First-principles data

crystal; system; method; remark; quadrupole coupling C_Q of ¹¹⁵In [MHz]; field-gradient asymmetry η
amorphous-phase InGaZnO4; "In atom (with a share of the trapped electrons; neighbours O at 2.13, 2.19, 2.38 and 2.61 Å; nearest metal Zn at 2.94 Å; 2.87 Å from the defect) at interstitial H (charge -1; as a hydroxyl; nearest metals Ga at 2.4 Å, Ga at 2.6 Å, Zn at 2.9 Å, In at 2.9 Å and Zn at 3.0 Å)"; HSE06 on r2SCAN geometries; "such values missed their lab check, which had only other elements; a learned potential made the glass; it may ionize in a larger cell; metals trap two of the electrons, and in HSE06 such forms are almost never as stable as charge +1; includes a lasting rearrangement of the glass"; 220; 0.51